Crystal & Symmetry & System & Functional & Cleaving energy [J/m²] \\
\hline
Hf2PS2Cl & Pm & sheet, 4 layers & SevenNet-l3i5+D3(BJ) (machine-learned potential) & 0.4 \\
gray As & R-3m & sheet, 3 layers & PET-OMat-S+D3(BJ) (machine-learned potential) & 0.8 \\
PbHgTe2 & R3m & sheet, 1 layer & PBE+D3(BJ) & 0.4 \\
orthorhombic Sb2Te3 & Pnma & 2D sheet, 1 layer & PBE+D3(BJ) & 0.5 \\